Simulation summary

| Compound | Space group | Case | Method | Result |
|---|---|---|---|---|
| In2Ga3AlAs6 | Cm | +1.5% biaxial strain in the (001) plane | HSE06 | theoretical Eg^dir 0.846 eV |
| Hf2TaGeO8 | Pmm2 | at a pressure of 3 GPa | MACE-MPA-0 (machine-learned potential) | atomic volume 10.8 Å^3/atom |